[r2SCAN] Bi2Si3O9 [P6_3/m], Zn at the Bi position (ZnBi), substitution level 1/4: lattice constant a = 6.777 Å, c = 9.589 Å, average distance from the dopant site to its 3 nearest neighbors = 1.911 Å, ΔV/V (per-atom volumes) = -1.143 %
[r2SCAN] SrMg2PtGe [I4mm], In at the Mg position (InMg), substitution level 1/10: lattice constant a = 4.452 Å, c = 11.37 Å, average distance from the dopant site to its 8 nearest neighbors = 2.961 Å, ΔV/V (per-atom volumes) = 0.289 %
[r2SCAN] Sc5Cu5O13 [P1], Zn at the Cu position (ZnCu) (site 5 of 5), substitution level 1/10: lattice constant a = 5.747 Å, cell parameter along the b axis = 5.970 Å, c = 8.714 Å, average distance from the dopant site to its 3 nearest neighbors = 1.883 Å, ΔV/V (per-atom volumes) = 0.470 %
[r2SCAN] HgZnSe2 [P-4m2], As substituting for Se, 1 in 16: lattice constant a = 4.146 Å, c = 6.011 Å, average distance from the dopant site to its 4 nearest neighbors = 2.473 Å, ΔV/V (per-atom volumes) = -0.306 %
[r2SCAN] Sr3Mg2Cu2As4 [P-3m1]: lattice constant a = 4.317 Å, c = 15.98 Å
[r2SCAN] Sc2InGaO6 [R3]: lattice constant a = 5.301 Å, c = 14.20 Å
[r2SCAN+D3(BJ)] W3VS4Te4 [P3m1]: lattice constant a = 3.341 Å, c = 26.46 Å
[r2SCAN+D3(BJ)] Hf3Sn2S3Se7 [P3m1], Sb substituting for S (site 2 of 3), 1 in 9: lattice constant a = 3.753 Å, c = 30.66 Å, average distance from the dopant site to its 3 nearest neighbors = 2.866 Å, ΔV/V (per-atom volumes) = 0.396 %
[r2SCAN] Zr2CoGa [P2_1/m]: lattice constant a = 5.500 Å, cell parameter along the b axis = 3.830 Å, c = 7.267 Å, crystal density = 7.202 g/cc, avg. NN distance rNN = 2.581 Å, β angle of the conventional unit cell = 110.4 deg
[r2SCAN] Ta5Mo3 [P4/mmm]: lattice constant a = 3.228 Å, c = 13.03 Å, crystal density = 14.59 g/cc, avg. NN distance rNN = 2.767 Å, minimum interatomic distance = 2.757 Å
[r2SCAN] LaCu5 [F-43m]: lattice constant a = 7.142 Å
[r2SCAN] In3Al2NP4 [Cm]: lattice constant a = 6.722 Å, cell parameter along the b axis = 19.56 Å, c = 3.932 Å